Computed values

When the loss of one H atom from adsorbed Si<sub>2</sub>H<sub>6</sub> to the Mo(110) surface, leaving SiH<sub>3</sub>SiH<sub>2</sub>* and H*, at a fluorine precoverage of 7.1 atoms per nm² (1.12 nm² cell) is calculated with harmonic transition-state theory on RPBE//rev-vdW-DF2 (remark: the layer rearranges into a higher form than its reference, and a lower one may exist; an adsorbate has partly split; an adsorbed state may be short-lived; it may split as it lands; the barrier may be far too high, as the path may not begin at the reactant's lowest pose), the 200 °C forward rate constant, log10(k/s⁻¹) is 8.9, the 300 °C forward rate constant, log10(k/s⁻¹) is 9.8 and the 400 °C forward rate constant, log10(k/s⁻¹) is 10.4.

We ran r²SCAN+rVV10 on the reaction [C4H6O]H* + RuO4 → [C4H6O]ORuO2(OH)* at a full inhibitor layer of butanal (bound by butanal → C4H7O* + ½ H2; 3.8 per nm²) on bare ruthenium(0001) (1.57 nm² cell) (remark: not checked against measurements; its electronic state is in doubt) and found that its apparent activation energy relative to the separated reactants is -0.62 eV.

We ran RPBE//rev-vdW-DF2 on the elementary step H<sub>2</sub>O(ads) + Br(ads) → HBr(ads) + OH(ads) on the Si-terminated (110) surface of Mo<sub>3</sub>Si and found that its barrier height from the separately adsorbed reactants is 0.81 eV.

When the gas-phase reaction GaCpCl2 → GaCpCl + Cl is calculated with a collision-limit estimate on PBE0-D3(BJ) (remark: not checked against measurements), the log₁₀ of the upper-bound high-pressure-limit rate coefficient in s⁻¹ at 200 °C is -26.9, the log₁₀ of the upper-bound high-pressure-limit rate coefficient in s⁻¹ at 300 °C is -19.2 and the log₁₀ of the upper-bound high-pressure-limit rate coefficient in s⁻¹ at 400 °C is -13.8.

We ran rev-vdW-DF2 on Rh(CH<sub>2</sub>CHCH<sub>2</sub>) on Rh(211) and found that its sum of net atomic Bader charges over the adsorbate is -0.11 e, its ΔΦ upon adsorption (1 adsorbate per 1.07 nm²) is -0.61 eV and its largest harmonic frequency of the adsorbed species is 3066 cm⁻¹.

When the band of the antisymmetric deformation of CH3 bonded to Si (6 modes per cell) at the reacting site after the step O-H* + SiMe3(OEt) → O-SiMe3* + EtOH on amorphous SiO<sub>2</sub> with 4.1 OH/nm² (1.5 nm² cell) is calculated with r²SCAN+rVV10 (remark: not checked against measurements; one small patch, and a learned potential made the glass; the product may have lower forms), the infrared band strength per cell for out-of-plane polarisation is 7.2 km/mol.

We ran HISS on F on O's site in amorphous InGaZnO4 (at an O site originally bonded to Ga at 1.92 Å, Zn at 1.94 Å, Zn at 1.99 Å, Zn at 2.06 Å) (remark: a learned potential made the glass; not checked against measurements; one site in one model) and found that its (-/+) transition level below the conduction band is -0.52 eV.

When gaseous SeHMe (name: hydrido(methyl)selenium) is calculated with r²SCAN-D4//ωB97X-D3(BJ) (remark: not checked against measurements), the adiabatic ionization potential is 8.84 eV.